DFT results

compound & symmetry & case & functional & remark & result & experimental value \\
\hline
B1 YS & - & V$_\text{S}^{0}$, supercell of 32 atoms & DFT-PBE & - & mean outward relaxation of the nearest neighbours around the defect 0.016 Å; largest displacement magnitude among host-lattice atoms 0.016 Å & - \\
tetragonal FeCl$_2$ & No. 136 & - & DFT-PBE & not the ground state & lattice parameter a 5.946 Å; c-axis length 3.578 Å; volumetric mass density 3.328 g/cm^3; mean nearest-neighbour (NN) spacing 2.444 Å; closest atom–atom distance 2.444 Å & FeCl2 (hexagonal, R-3m): density = 3.16 g/cm³ (298 K) \\
hexagonal SnGe$_3$ & No. 186 & V$_\text{Ge}^{0}$ (next to 3 Ge and 1 Sn), 32-atom simulation cell, Ge-rich chemical potentials & SevenNet-0 (machine-learned potential) & - & E$_f$ 1.08 eV & - \\
Pt & Fm-3m & - & DFT-PBEsol & - & near-Fermi-level density of states (DOS, window half-width ≈ 0.4 eV) 1.501 states/eV per atom & - \\